DFT results

formula  symmetry  case  functional  mean distance from N to 2 N neighbours (for the other of the defect's two N) [Å]  mean distance from N to 2 N neighbours (for one of the defect's two N) [Å]
wurtzite gallium nitride  P63mc  N interstitial paired with a N interstitial, q = +1, point group C1  RPBE at r²SCAN's lattice  1.381  1.383